DFT results

- tetragonal Sc$_{3}$Hf$_{2}$Si$_{4}$ (#92): DFT-r2SCAN rigidity modulus 74 GPa, Young modulus 184 GPa
- tetragonal BaY$_{2}$O$_{2}$ (#139): r2SCAN+rVV10 rigidity modulus 19 GPa, Young modulus 48 GPa
- orthorhombic GdBiSe$_{3}$ (#62): DFT-r2SCAN rigidity modulus 21 GPa, Young modulus 53 GPa
- Sc6Se5S (C2/m): DFT-r2SCAN rigidity modulus 51 GPa, Young modulus 128 GPa
- tetragonal Zr$_{3}$BiTe (#129): r2SCAN+rVV10 rigidity modulus 34 GPa, Young modulus 82 GPa
- monoclinic Nb$_{10}$C$_{7}$ (#12): r2SCAN+rVV10 rigidity modulus 140 GPa, Young modulus 352 GPa
- triclinic Nb$_{2}$Ni$_{5}$Te$_{6}$ (#2): r2SCAN+rVV10 rigidity modulus 33 GPa, Young modulus 82 GPa
- KNaMg2Si4O10F2 (C2): DFT-r2SCAN rigidity modulus 29 GPa, Young modulus 77 GPa